AlZnRhCo [No. 216] by r²SCAN -> ΔH_f -0.53 eV atom⁻¹
Al2Ba3Sb4 [No. 62] by r2SCAN+rVV10 shifted to the HSE06 gap -> calculated absorption onset energy minus bandgap 0.27 eV, photon energy hν at the 10 per micron onset of direct absorption 1.97 eV, 589 nm absorption coefficient due to k-conserving transitions 14 per μm, photovoltaic efficiency limit of a 0.5 μm film from direct optical transitions 23.0 %
RaSiO3 [P212121] by r²SCAN -> ΔH_f -3.17 eV atom⁻¹
MgFr2Se2 [No. 72] by r2SCAN+rVV10 -> ΔH_f -1.44 eV atom⁻¹
Mg2V2O7 [C2/c] by r²SCAN -> electronic band gap at the r2SCAN level without SOC 3.51 eV
BiSc2P [No. 194] by r²SCAN -> cell volume per atom 22.6 A^3/atom
Pu2K2F7 [No. 65] by r²SCAN -> cell volume per atom 18.8 A^3/atom
Pt7Pd2La3 [No. 166] by r²SCAN -> mean ε2 over 800–2500 nm (interband only, no Drude term) 38
MoU3K4O12 [No. 139] by r2SCAN+U -> average net Bader charge per K atom 0.85 e, average net Bader charge per U atom 2.94 e, average net Bader charge per Mo atom 2.04 e, average net Bader charge per O atom -1.19 e
KCs3Br4 [No. 65] by HSE -> calculated direct gap E_g^dir 5.48 eV, calculated E_g^SOC 5.29 eV, calculated smallest same-k valence-to-conduction gap with SOC 5.29 eV
Sr2Ga7Si [P-4m2] by r²SCAN -> compression modulus 60 GPa
Pd4Pt4Cu [I4/mmm] by r²SCAN -> density of states at the Fermi level 1.44 per eV per atom
Cr2Zn2O7 [No. 8] by HSE -> calculated direct gap E_g^dir 2.19 eV
AuPt2Ca8 [No. 8] by r²SCAN -> cell volume per atom 30.6 A^3/atom
HfMn2F8 [No. 12] by HSE -> calculated band-gap energy 5.81 eV
Li6WN4 [P42/nmc] by r²SCAN -> in-plane (ab) hole effective mass 1.2 m_e, effective hole mass along the crystallographic c axis 8.7 m_e
Ba3Rh2ZrO9 [P63/mmc] by r²SCAN -> Curie point 134 K, magnetic transition temperature from mean-field theory (MFT) 609 K, Curie–Weiss temperature 609 K, magnon bandwidth W 613 meV
CrCoLi2O4 [No. 10] by HSE -> calculated band-gap energy 3.66 eV
Ca4Ag3CsF12 [No. 204] by r²SCAN -> cell volume per atom 16.0 A^3/atom
InNiKF6 [No. 163] by r2SCAN+U -> average electron effective mass 0.66 m_e
BiPd4 [No. 74] by r²SCAN -> average net Bader charge per Pd atom -0.17 e, average net Bader charge per Bi atom 0.69 e
Sn3Ca5Sr2N2 [No. 65] by r²SCAN -> mean ε2 over 800–2500 nm (interband only, no Drude term) 8.6
AlZrSc2 [No. 139] by r²SCAN -> unscreened plasma frequency 2.37 eV, v_F,rms 1.99 ×10⁵ m/s, ρ_0λ product 19.6 ×10⁻¹⁶ Ω m², minimum plasma energy ħω_p 2.05 eV, maximum plasma frequency 2.90 eV, resistivity–mean free path product along the best axis 13.9 ×10⁻¹⁶ Ω m²
HgCdS2 [R-3m] by r2SCAN+rVV10 shifted to the HSE06 gap -> static refractive index n(0) 2.45, high-frequency dielectric constant 6.03, index of refraction n for 589 nm light 2.66, birefringence Δn at long wavelengths 0.676, optical birefringence at 589 nm 0.798, photon energy hν at the 1 per micron onset of direct absorption 2.47 eV